DFT results

| Compound | Symmetry | System | Method | Remark | Highest Γ-point phonon frequency [1/cm] |
|---|---|---|---|---|---|
| CaAuAs | P63/mmc | +1% biaxial strain in the (10-10) plane | PET-OMat-S (machine-learned potential) | without LO-TO splitting | 199 |
| InGaSb2 | P3m1 | +4.5% shear strain between [11-20] and [1-100] | DFT (LDA) | without LO-TO splitting | 215 |
| hcp Rh | P6₃/mmc | - | DFT-PBEsol | without LO-TO splitting | 255 |
| omega-phase Ti | - | +1.6% (112̄0) biaxial strain | DFT (LDA) | without LO-TO splitting | 218 |